DFT results

[r2SCAN meta-GGA] InGaZnO₄ (amorphous, low density, 5.53 g/cm³), Zn atom (bonded to 4 O at 1.94 to 2.02 Å) (the lower in coupling of 2 such), defect-free, melt-quenched sample 7 (remark: such values missed their lab check; a learned potential made the glass): ⁶⁷Zn quadrupole coupling constant (C_Q) = 13.4 MHz, EFG asymmetry parameter η = 0.75